Simulation summary

[derived from Eliashberg theory (on r²SCAN's linear response, with PBEsol's spin-orbit correction)] Hf3Sn (I4/mmm): clean-limit depairing current density = 0.82 MA/cm²